Calculated properties

formula  case  functional  remark  result
non-crystalline Ga-Zn oxide of metal composition Ga:Zn = 5:1  O atom (bonded to 2 Ga and 1 Zn; 3.15 Å from the defect) at interstitial H (charge -1; as a hydroxyl; nearest metals Ga at 2.3 Å, Ga at 2.3 Å, Zn at 3.0 Å, Ga at 3.0 Å and Ga at 3.1 Å)  LAK on r²SCAN geometries  such values missed their lab check; a learned potential made the glass; the structure isn't a minimum in HSE06; metals trap two of the electrons  nuclear quadrupole coupling constant C_Q of ¹⁷O 4.86 MHz
amorphous In-Ga oxide (In:Ga = 2:1)  O atom (bonded to 3 In and 2 Ga at 2.06 to 2.54 Å), defect-free, quenched sample 3  r²SCAN with semicore states  such values missed their lab check; a learned potential made the glass  nuclear quadrupole coupling constant C_Q of ¹⁷O -2.45 MHz
non-crystalline In-Zn oxide of metal composition In:Zn = 5:1  O atom (neighbours In at 2.07 Å (which has 5 O), In at 2.15 Å (6 O), In at 2.18 Å (6 O); 2.62 Å from the defect) at an O vacancy holding one H (charge -1; as H on metal; the missing O was bonded to 4 In; nearest metals In at 1.7 Å, In at 2.4 Å, In at 2.4 Å, In at 2.8 Å and Zn at 3.4 Å)  LAK on r²SCAN geometries  such values missed their lab check; a learned potential made the glass; metals trap two of the electrons, and in HSE06 such forms are almost never as stable as charge +1  nuclear quadrupole coupling constant C_Q of ¹⁷O 1.85 MHz; η (EFG) 0.81
non-crystalline In-Ga oxide of metal composition In:Ga = 1:1  O atom (bonded to 1 In and 2 Ga; 2.80 Å from the defect) at an O vacancy with one H 4.3 Å away (charge -1; as H on metal; the missing O was bonded to 1 In and 2 Ga; the metals nearest to the vacant site are Ga at 1.6 Å, Ga at 1.7 Å, In at 1.8 Å, Ga at 2.7 Å and Ga at 4.2 Å)  LAK on r²SCAN geometries  such values missed their lab check; a learned potential made the glass; metals trap two of the electrons, and in HSE06 such forms are almost never as stable as charge +1  nuclear quadrupole coupling constant C_Q of ¹⁷O 4.57 MHz
amorphous In-Ga-Zn-O (In:Ga:Zn = 1:1:4)  O atom (bonded to 2 Ga and 1 Zn at 1.84 to 1.96 Å), defect-free quenched configuration #5  r²SCAN with semicore states  such values missed their lab check; a learned potential made the glass  nuclear quadrupole coupling constant C_Q of ¹⁷O 4.65 MHz
non-crystalline In-Zn oxide of metal composition In:Zn = 2:1  O atom (bonded to 3 In; 2.75 Å from the defect) at an O vacancy holding one H (charge -1; as H on metal; the missing O was bonded to 3 In; nearest metals In at 1.7 Å, In at 2.3 Å, In at 2.5 Å, In at 3.0 Å and In at 3.0 Å)  HSE06 on r²SCAN geometries  such values missed their lab check; a learned potential made the glass; the structure isn't a minimum in HSE06; it may ionize in a larger cell; metals trap two of the electrons, and in HSE06 such forms are almost never as stable as charge +1  nuclear quadrupole coupling constant C_Q of ¹⁷O 5.61 MHz
amorphous In-Ga-Zn oxide (In:Ga:Zn = 2:3:1)  O atom (bonded to 1 In and 2 Ga; 2.80 Å from the defect) at an O vacancy holding one H (charge +1; as H on metal; the missing O was bonded to 1 In and 2 Ga; nearest metals Ga at 1.8 Å, In at 2.2 Å, Ga at 2.5 Å, Ga at 3.4 Å and Ga at 3.8 Å)  DFT (r2SCAN)  such values missed their lab check; a learned potential made the glass  nuclear quadrupole coupling constant C_Q of ¹⁷O 4.41 MHz; η (EFG) 0.79
amorphous In2O3  O atom (bonded to 3 In; to 4 In without the defect; 3.34 Å from the defect) at an O vacancy with one H 2.6 Å away (charge -1; as H on metal; the missing O was bonded to 4 In; the metals nearest to the vacant site are In at 1.8 Å, In at 2.1 Å, In at 2.3 Å, In at 3.0 Å and In at 3.9 Å)  LAK on r²SCAN geometries  such values missed their lab check; a learned potential made the glass; it may ionize in a larger cell; metals trap two of the electrons, and in HSE06 such forms are almost never as stable as charge +1  nuclear quadrupole coupling constant C_Q of ¹⁷O -1.92 MHz